First-principles data

Formula  Symmetry  System  Functional  Remark  Result
cubic BaSi2  -  Si-site Cd, 6.25% Cd-doped  vdW-DF2  -  calculated gap between filled and empty levels 0.000 eV
hexagonal GaP  -  Ga-site Se, 12.5% Se-doped  DFT (PBEsol)  -  calculated gap between filled and empty levels 0.000 eV
In5As2Sb3  Cm  neutral O interstitial, 30-atom cell  DFT (r2SCAN)  -  calculated gap between filled and empty levels 0.000 eV
chalcopyrite MgGeP2  -  Ge-site Nb, 1/8 substitution  GW (G0W0 from HSE06)  -  calculated gap between filled and empty levels 0.969 eV
HfSe  #109  Hf-site Bi, 1/18 substitution  r2SCAN+rVV10  doubtful: the moment doesn't fit the electron count, so bands are partly filled on this k-mesh  calculated gap between filled and empty levels 0.000 eV
trirutile MgBi2O6  -  O-site F (site 1 of 2), 1/24 substitution  DFT (PBEsol)  -  calculated gap between filled and empty levels 0.000 eV
ordered In0.875Ga0.125Se0.75S0.25  #156  In-site Pb (site 2 of 7), 1/21 substitution  HSE06+D3(BJ)  -  calculated gap between filled and empty levels 0.389 eV; net spin moment of the cell 1 μB; largest spin moment on one atom 0.124 μB
ordered In0.875Al0.125As0.375Sb0.625  #156  neutral Sb interstitial, 48-atom simulation cell  DFT (r2SCAN)  -  calculated gap between filled and empty levels 0.000 eV